[DFT (r2SCAN)] Sn6Ge5Si (P1), neutral Ge vacancy (site 4 of 5), 24-atom cell, from the pure elements: formation energy E_f = 2.54 eV
[DFT (PBE)] NiAg₂Cu₂Al₅ intermetallic (#8), (010)-oriented surface, thickness t = 4.1 Å: D(E) averaged from about 0.2 eV below to about 0.2 eV above E_F = 0.631 states/eV per atom
[MACE-MPA-0 (machine-learned potential)] ordered InAs₀.₅P₀.₅ (#156): volume = 28.1 Å³ per atom
[DFT-LDA] GaAlNP (#156), neutral v(Al) center (next to 3 N), 36-atom host supercell (remark: doubtful): total spin magnetic moment of the cell = 0.000 μB, maximum local spin moment = 0.000 μB